Computed values

When delafossite CuRhO$_2$ is calculated with r2SCAN+U, the E$_{form}$ is -0.88 eV/atom.

When Ba$_4$CaAu$_2$O$_8$ in No. 139 is calculated with r²SCAN, the E$_{form}$ is -2.06 eV/atom.

We ran r²SCAN on Cu$_2$InO$_4$ in No. 88 and found that its E$_{form}$ is -1.10 eV/atom.

When KCaPt$_6$B$_2$ in No. 191 is calculated with r2SCAN+rVV10, the E$_{form}$ is -0.57 eV/atom.

We ran r²SCAN on Nb$_2$Sn in No. 139 and found that its E$_{form}$ is -0.19 eV/atom.

When Zr$_3$GaN in No. 63 is calculated with r²SCAN, the E$_{form}$ is -1.19 eV/atom.

We ran r2SCAN+rVV10 on LiLa$_3$Te$_4$ in No. 139 and found that its E$_{form}$ is -1.72 eV/atom.

We ran HSE on wurtz-stannite Cu$_2$CdSiS$_4$ and found that its E$_{form}$ is -0.66 eV/atom.

When Cu$_{15}$AuAl$_{16}$Se$_{24}$S$_8$ in No. 1 is calculated with B3LYP, the E$_{form}$ is -0.94 eV/atom.

When La2W3O12 (C2/c) is measured, the formation enthalpy is -4540 kJ/mol. When La$_2$W$_3$O$_{12}$ (lanthanum(III) tungstate) in No. 60 is calculated with r²SCAN, the E$_{form}$ is -2.82 eV/atom.

We ran r2SCANh on Sn7GeO16 in C2 and found that its E$_{form}$ is -1.82 eV/atom.

When Ba$_{12}$La$_7$ScTi$_8$Nb$_8$O$_{60}$ in No. 156 is calculated with r²SCAN, the E$_{form}$ is -3.36 eV/atom.